DFT results

| Compound | Case | Functional | Remark | Mean QTAIM charge of the cations in cation plane 1 [e] | Mean QTAIM charge of the cations in cation plane 2 [e] | Mean QTAIM charge of the cations in cation plane 3 [e] | Mean QTAIM charge of the cations in cation plane 4 [e] | Mean QTAIM charge of the cations in cation plane 5 [e] | Mean QTAIM charge of the cations in cation plane 6 [e] |
|---|---|---|---|---|---|---|---|---|---|
| wurtzite-type Al0.67Sc0.33N(0001) capacitor with Ti-terminated TiN(111) electrodes at zero bias | 8 cation planes thick, ordered alloy with zigzag chains of the rarer cation, rock-salt TiN strained to fit the film, single domain, with Al in place of the metal of the electrode's first plane at its top interface, polarized away from the top interface, planes counted from the interface that the polarization points away from | r2SCAN+rVV10 | not checked against measurements; the electrode is strained by up to 5.6%; an interface reacted | 1.35 | 2.19 | 2.23 | 2.23 | 2.23 | 2.23 |